Computed values

When the second transition state in the aqueous cleavage of the Si-H bond of Si(OSiH3)(SiH3)2-H (a cluster model of silicon's native oxide) by HF2⁻ with NH4⁺ (3 further explicit waters, etchant at 1 mol/L, its parts already together, associative path; at this point: Si-H breaks and H transfer) is calculated with B3LYP-D4/C-PCM, the Si-H distance (bond to the leaving group) is 1.889 Å and the magnitude of the imaginary frequency is 299 cm-1. We ran ωB97X-D3(BJ) on the gas-phase abstraction TS connecting the reactants SiH(CH3)3 + NH2 to the products Si(CH3)3 + NH3 (on the doublet surface) and found that its Si-H distance (breaking bond) is 1.61 Å, its Si-H Mayer bond order (breaking bond) is 0.70, its N-H distance (forming bond) is 1.47 Å and its N-H Mayer bond order (forming bond) is 0.33. We ran B3LYP-D4/C-PCM on the first intermediate in the aqueous cleavage of the Si-H bond of Si(OH)-H on an edge of a ten-atom cage cut from silicon and capped with H, as on a (100) face (a cluster model of silicon) by water (helped by NH3) (3 further explicit waters, etchant at 1 mol/L, associative path; at this point: adduct) and found that its Si-H distance (bond to the leaving group) is 1.497 Å. When the reactant complex of the gas-phase oxidative addition Cu(acac) + SiH2Cl2 → CuH(SiHCl2)(acac) (singlet; acac: acetylacetonate) is calculated with ωB97X-D3(BJ), the Si-H distance (bond that the reaction breaks) is 1.47 Å, the Si-H Mayer bond order (bond that the reaction breaks) is 0.95, the Cu-Si distance (bond that the reaction forms) is 3.23 Å, the Cu-Si Mayer bond order (bond that the reaction forms) is 0.00, the Cu-H distance (bond that the reaction forms) is 3.86 Å and the Cu-H Mayer bond order (bond that the reaction forms) is 0.00. We ran B3LYP-D4/C-PCM on the intermediate in the aqueous oxidation of the Si-H bond of SiH2(SiH3)-H (a cluster model of silicon) by H2O2 with F⁻ (3 further explicit waters, etchant at 1 mol/L, its parts already together, multistep oxidation; at this point: adduct) and found that its Si-H distance (bond to the leaving group) is 1.548 Å, its Si-F distance (new bond) is 2.089 Å and its angle between the new bond and the bond to the leaving group is 179 degrees. When the gas-phase ligand exchange SiH(CH3)3 + SiH4 → SiH2(CH3)2 + SiH3CH3 is calculated with ωB97X-D3(BJ), the Si-H distance (new bond in the first product) is 1.49 Å, the Si-H Mayer bond order (new bond in the first product) is 0.95, the Hirshfeld charge on the Si in the first product is 0.34 e, the Si-C distance (new bond in the second product) is 1.87 Å, the Si-C Mayer bond order (new bond in the second product) is 1.10 and the Hirshfeld charge on the Si in the second product is 0.31 e. When the second intermediate in the aqueous cleavage of the Si-H bond of Si(SiH3)F2-H (a cluster model of silicon) by HF2⁻ with NH4⁺ (3 further explicit waters, etchant at 1 mol/L, its parts already together, associative path; at this point: adduct) is calculated with B3LYP-D4/C-PCM, the Si-H distance (bond to the leaving group) is 1.498 Å. We ran ωB97X-D3(BJ) on the vapor-phase conversion of Ir(CH2CHCH2)(CO)3 into IrH(CH2CHCH2)(SiH3)(CO)3 via SiH4 oxidative addition and found that its Si-H distance (broken bond, in the product) is 2.61 Å, its Si-H Mayer bond order (broken bond, in the product) is 0.10, its Ir-Si distance (new bond in the product) is 2.40 Å, its Ir-Si Mayer bond order (new bond in the product) is 0.75, its Ir-H distance (new bond in the product) is 1.62 Å and its Ir-H Mayer bond order (new bond in the product) is 0.76. We ran ωB97X-D3(BJ) on the vapor-phase conversion of Pt(CH3)2 into PtH(SiCl3)(CH3)2 via SiHCl3 oxidative addition (remark: a species has a lower, rearranged form; the bond is only partly broken in the product) and found that its Si-H distance (broken bond, in the product) is 1.77 Å, its Si-H Mayer bond order (broken bond, in the product) is 0.39, its Pt-Si distance (new bond in the product) is 2.27 Å, its Pt-Si Mayer bond order (new bond in the product) is 0.89, its Pt-H distance (new bond in the product) is 1.66 Å and its Pt-H Mayer bond order (new bond in the product) is 0.52. We ran ωB97X-D3(BJ) on the gas-phase addition Mo((CH3)3CN)2(N(CH3)2)2 + SiH4 → MoH(SiH3NC(CH3)3)((CH3)3CN)(N(CH3)2)2 and found that its Si-H distance (broken bond, in the product) is 3.64 Å, its Si-H Mayer bond order (broken bond, in the product) is 0.00, its Mo-H distance (new bond in the product) is 1.68 Å, its Mo-H Mayer bond order (new bond in the product) is 0.91, its Si-N distance (new bond in the product) is 1.78 Å and its Si-N Mayer bond order (new bond in the product) is 0.87. We ran B3LYP-D4/C-PCM on the second transition state in the aqueous oxidation of the Si-H bond of Si(CH3)3-H (a cluster model of hydrogen-rich SiC or SiCO) by HO2⁻ (3 further explicit waters, etchant at 1 mol/L, multistep oxidation; at this point: Si-H breaks) and found that its Si-H distance (bond to the leaving group) is 2.256 Å and its magnitude of the imaginary frequency is 335 cm-1. When the second intermediate in the aqueous cleavage of the Si-H bond of SiH(GeH3)(OH)-H (a cluster model of SiGe) by OH⁻ (3 further explicit waters, etchant at 1 mol/L, associative path; at this point: with the bond broken and a new group on the center) is calculated with B3LYP-D4/C-PCM, the Si-H distance (bond to the leaving group) is 3.509 Å. When the second transition state in the aqueous oxidation of the Si-H bond of Si(SiH3)F2-H (a cluster model of silicon) by H2O2 with HCl (3 further explicit waters, etchant at 1 mol/L, its parts already together, multistep oxidation; at this point: Si-O forms, H-O forms, Si-H breaks, O-O breaks and H transfer) is calculated with B3LYP-D4/C-PCM, the Si-H distance (bond to the leaving group) is 1.557 Å, the magnitude of the imaginary frequency is 599 cm-1, the Si-O distance (forming bond) is 2.949 Å and the angle between the forming bond and the bond to the leaving group is 92 degrees. When the transition state in the aqueous oxidation of the Si-H bond of SiH2(SiH3)-H (a cluster model of silicon) by peracetic acid with HF (3 further explicit waters, etchant at 1 mol/L, its parts already together, one-step oxidation; at this point: Si-O forms, H-O forms, Si-H breaks, O-O breaks and H transfer) is calculated with B3LYP-D4/C-PCM, the Si-H distance (bond to the leaving group) is 1.564 Å, the magnitude of the imaginary frequency is 688 cm-1, the Si-O distance (forming bond) is 1.827 Å and the angle between the forming bond and the bond to the leaving group is 62 degrees. We ran B3LYP-D4/C-PCM on the second transition state in the aqueous cleavage of the Si-H bond of Si(OSiH3)2(SiH3)-H (a cluster model of silicon's native oxide) by HF2⁻ with NH4⁺ (3 further explicit waters, etchant at 1 mol/L, its parts already together, associative path; at this point: Si-H breaks and H transfer) and found that its Si-H distance (bond to the leaving group) is 1.869 Å and its magnitude of the imaginary frequency is 314 cm-1. We ran B3LYP-D4/C-PCM on the first transition state in the aqueous oxidation of the Si-H bond of Si(GeH3)(SiH3)2-H (a cluster model of SiGe) by H2O2 (3 further explicit waters, etchant at 1 mol/L, multistep oxidation; at this point: Si-O forms and 2 H transfers) and found that its Si-H distance (bond to the leaving group) is 1.493 Å, its magnitude of the imaginary frequency is 522 cm-1, its Si-O distance (forming bond) is 1.975 Å and its angle between the forming bond and the bond to the leaving group is 87 degrees.